Ba$_{2}$Pd$_{3}$AuSn$_{4}$ (space group P$\bar{4}$m2), neutral Sn monovacancy (site 2 of 3), supercell size: 30 atoms / DFT-r2SCAN / average outward relaxation of the first-neighbor shell around the defect 0.110 Å / maximum host-atom displacement Δr$_{max}$ 0.172 Å
Fe6Ge2P (space group P-62m), neutral Fe vacancy (13-fold site), 27-atom cell / DFT-PBEsol / average outward relaxation of the first-neighbor shell around the defect -0.016 Å / maximum host-atom displacement Δr$_{max}$ 0.127 Å